Calculated properties

| Crystal | Space group | Theory | Result |
|---|---|---|---|
| In7AlO12 | I41/acd | r2SCAN meta-GGA | density 6.65 g/cm³; energy above competing phases 39 meV/atom; cohesive energy 4.70 eV/atom |
| YAl3N4 | P63mc | r2SCAN meta-GGA | calculated band gap 3.33 eV |
| NbGe2 | Fddd | r2SCAN meta-GGA | shear modulus 99 GPa; Young's modulus 242 GPa |
| Cs2RbH3 | P-3m1 | DFT (PBEsol) | density 3.98 g/cm³; energy above competing phases 32 meV/atom |